Crystal; Symmetry; System; Functional; Result
monoclinic Ca₂Sn₃O₈; C2/m; -; DFT-r2SCAN; "density 5.20 g/cm³; energy above competing phases 16 meV/atom; cohesive energy 5.13 eV/atom"
orthorhombic Ca₃Pd₆Sn₅; Pmmn; -; DFT-r2SCAN; "density 7.65 g/cm³; energy above competing phases 9 meV/atom; cohesive energy 4.09 eV/atom; states at Fermi level 0.43 per eV per atom"
La8Ir24Al15Ge; Cmm2; -; DFT-r2SCAN; "density 12.25 g/cm³; energy above competing phases 48 meV/atom; cohesive energy 6.32 eV/atom; states at Fermi level 0.54 per eV per atom"
hexagonal Co₂Si₃; P6₃cm; nonmagnetic calculation; DFT-r2SCAN; "density 5.44 g/cm³; cohesive energy 4.99 eV/atom; states at Fermi level 0.315 per eV per atom"